We ran r2SCAN on a Σ3(111) grain boundary in Cu with O for its tight atom, in a 7-fold cell and found that its segregation energy per point defect is 0.23 eV, its interfacial energy of the grain boundary is 0.12 J m-2, its excess volume is 0.241 Å and its specific resistance AR is 0.434 fΩ m².
When a Σ3(111) grain boundary in Co with N in hole 1, in a 2-fold cell is calculated with r2SCAN, the segregation energy per point defect is -0.22 eV, the interfacial energy of the grain boundary is -0.17 J m-2 and the excess volume is 0.338 Å.
When H migration in the +1 charge state along O-Si⁴⁺-O in a-SiO₂ (model A, around site 40, Si-O-Si angles 128° and 128°) is calculated with HSE06 (VASP, on relaxed structures, cutoff ev: 700, fock grid: Normal), the defect formation energy relative to the atom in c-Si and an equally charged host is -5.30 eV.
When sample 3 of the Si₀.₅Ge₀.₅/amorphous Ti₀.₃₃(Si,Ge)0.67 junction with Sn in place of Si at site 2 of plane 4 (coordination shell: 4 Si) is calculated with r2SCAN (VASP, relaxed), the energy of segregation from the bulk is 0.11 eV, the change in electron Schottky barrier height is -0.025 eV and the excess volume introduced by the dopant is 7.59 Å^3.
We ran r2SCAN (VASP, four layers) on O_ads on Pt/Pd(111) capped with one monolayer of Mo and found that its E_ads(O) at 1/4 ML is -4.30 eV and its energy of adsorption of additional oxygen from 1/4 up to 1/2 monolayer coverage is -4.32 eV.
We ran the mean of r2SCAN and BEEF-vdW on O/Os(0001) at +0.5% strain and found that its E_ads(O) at 1/4 ML is -2.59 eV, its energy of adsorption of additional oxygen from 1/4 up to 1/2 monolayer coverage is -2.08 eV, its differential O adsorption energy from 1/2 to 1 ML is -1.48 eV, its Δφ(θ = 1/4 ML) is 0.01 eV, its O–surface stretching frequency at 1/4 ML is 504 1/cm and its ΔE_swap of the top two layers with O adsorbed is 0.00 eV per atom.
When the insertion of Ga(CH₃) into the H₃Si–Cl bond is calculated with CCSD(T) (Psi4, basis: cc-pV(T+d)Z), the reaction energy E_rxn is -110.63 kJ mol⁻¹.
When Si hopping along O-Si⁴⁺-O at a Si(001)/SiO2 interface, model A (around 19: Si-O-Si 144° and 155°) at +0.7% strain is calculated with HSE06, the defect formation energy E_form, taking the atom in crystalline silicon as the reference is 2.84 eV, the reaction energy ΔE for the diffusion step is 1.18 eV and the E_mig is 1.96 eV.